DFT results

With vdW-DF3-opt2, we obtain for rucklidgeite (Bi2PbTe4) a total magnetic moment per atom of 0.0 μ_B/atom. Calculations on FeSeO4 in Cmcm with r²SCAN+U yield a total magnetic moment per atom of 0.0 μ_B/atom. Calculations on orthorhombic VCrO4 with hybrid DFT (HSE06) yield a total magnetic moment per atom of 0.0 μ_B/atom. Calculations on Ti8GeSi7 in P-1 with DFT (r2SCAN) yield a total magnetic moment per atom of 0.0 μ_B/atom. With DFT (r2SCAN), we obtain for HfZr3C2 in R-3m a total magnetic moment per atom of 0.0 μ_B/atom. With DFT (r2SCAN), we obtain for Ni5Mn in Cmmm a total magnetic moment per atom of 1.2 μ_B/atom. Calculations on spinel V2AlO4 in Fd-3m with DFT (r2SCAN) yield a total magnetic moment per atom of 0.0 μ_B/atom. With DFT-PBEsol, we obtain for Co8Ge in I4/mmm a total magnetic moment per atom of 1.2 μ_B/atom.